Simulation summary

| Compound | Symmetry | Case | Method | Remark | Result |
|---|---|---|---|---|---|
| Al2CrHf3C2 | P3m1, no. 156 | neutral Al vacancy defect (12-fold site), supercell of 32 atoms | HSE06 hybrid DFT | - | total magnetization of the cell 8.059 μ_B; maximum local spin moment 2.457 μ_B |
| Cr4GeSe8 | R-3m, no. 166 | Mn-for-Cr substitution (site 2 of 2), 1 of 8 replaced | HSE12s | - | total magnetization of the cell 21.51 μ_B; maximum local spin moment 3.990 μ_B |
| Al2In3N5 | R-3m, no. 166 | neutral In vacancy defect (site 2 of 2), supercell of 40 atoms | DFT (PBEsol) | doubtful: the moment doesn't fit the electron count, so bands are partly filled on this k-mesh | total magnetization of the cell 0.706 μ_B; maximum local spin moment 0.047 μ_B |
| ZrSiO4 | I41/amd | As substituting for Si, 1 in 6 | DFT (PBEsol) | doubtful | total magnetization of the cell 0.375 μ_B; maximum local spin moment 0.053 μ_B |
| W2GaCuO8 | C2/c, no. 15 | neutral Cu vacancy defect, supercell of 48 atoms | vdW-DF-cx | - | total magnetization of the cell 1 μ_B; maximum local spin moment 0.279 μ_B |
| SnAu4Sr | F-43m, no. 216 | Ni-for-Au substitution, 1 of 16 replaced | DFT (PBEsol) | - | total magnetization of the cell 1.032 μ_B; maximum local spin moment 0.318 μ_B |
| ZrHfS3Te | P2/m, no. 10 | Nb-for-Hf substitution (4-fold site), 1 of 4 replaced | HISS | doubtful | total magnetization of the cell 1 μ_B; maximum local spin moment 0.718 μ_B |
| PtBi2NiO6 | R3, no. 146 | neutral H interstitial, supercell of 30 atoms | DFT (PBEsol) | - | total magnetization of the cell 5 μ_B; maximum local spin moment 1.317 μ_B |
| CoCaOS | Cmc21, no. 36 | neutral Co self-interstitial, supercell of 32 atoms | r2SCAN+rVV10 | - | total magnetization of the cell 3 μ_B; maximum local spin moment 2.267 μ_B |
| YSi3 | I4/mmm, no. 139 | vanadium-for-Y substitution (site 2 of 2), 1 of 8 replaced | DFT-LDA | doubtful | total magnetization of the cell 0.374 μ_B |
| ilmenite-type lithium niobate | - | In-for-Nb substitution, 1 of 8 replaced | N12 | - | total magnetization of the cell 1.999 μ_B; maximum local spin moment 0.465 μ_B |
| Ga6NP5 | P3m1, no. 156 | neutral Ga vacancy defect (site 3 of 6), supercell of 48 atoms | DFT (PBEsol) | doubtful | total magnetization of the cell 0.249 μ_B; maximum local spin moment 0.057 μ_B |